PBE+D3 gives the point defect Te_As (site 2 of 3) in Ca₂Be₄As₃P in P1 (1 in 15) (remark: doubtful: it includes the strain energy of another functional's geometry) a ΔE_sub of 1.0 eV.

PBEsol gives Cs₄NaAgTa₂S₈ in F222 a ΔHf of -1.2 eV atom⁻¹.

rev-vdW-DF2 gives a 2D sheet of FeSe in P4/nmm (2 layers) (remark: doubtful) a cleavage energy of 0.4 J m⁻².

PBEsol gives Ge substituting for Si in MnP-type NiSi in Pnma (6.25% Ge) a lattice constant a of 5.113 angstrom, a lattice parameter b of 3.369 angstrom, a c lattice constant of 5.525 angstrom, an avg. dopant–NN distance (8 neighbors) of 2.458 angstrom and a relative change in volume per atom of 0.678 %.